monoclinic ZnBe<sub>4</sub>Se<sub>5</sub> (C2, no. 5) by r2SCAN+rVV10 → bulk modulus K 78 GPa
cubic lithium aluminum nitride (Li<sub>3</sub>AlN<sub>2</sub>) (Ia-3, no. 206) by r2SCAN+rVV10 → bulk modulus K 114 GPa
Sc2NiAs (Amm2) by DFT (r2SCAN) → bulk modulus K 110 GPa
trigonal Pb<sub>2</sub>Al<sub>6</sub>SnSi<sub>6</sub>O<sub>24</sub> (P-3, no. 147) by DFT (r2SCAN) → bulk modulus K 102 GPa
tetragonal SrRh (I4<sub>1</sub>/amd, no. 141) by DFT (r2SCAN) → bulk modulus K 50 GPa
rhombohedral Zn<sub>9</sub>Ge<sub>8</sub>Ta<sub>2</sub>O<sub>30</sub> (R3, no. 146) by DFT (r2SCAN) → bulk modulus K 192 GPa
rhombohedral Mg<sub>15</sub>Ti<sub>16</sub>RuO<sub>48</sub> (R3, no. 146) by DFT (r2SCAN) → bulk modulus K 182 GPa
orthorhombic Hf<sub>3</sub>BN<sub>2</sub> (Immm, no. 71) by DFT (r2SCAN) → bulk modulus K 241 GPa
cubic Be<sub>49</sub>C<sub>17</sub>N<sub>10</sub> (F-43m, no. 216) by DFT (r2SCAN) → bulk modulus K 209 GPa
orthorhombic InAlSb<sub>2</sub> (Pna2<sub>1</sub>, no. 33) by r2SCAN+rVV10 → bulk modulus K 51 GPa
Cs2CuAl4Si2 (I4/mmm) by r2SCAN+rVV10 → bulk modulus K 31 GPa
tetragonal yttrium pyrogermanate by DFT (r2SCAN) → bulk modulus K 147 GPa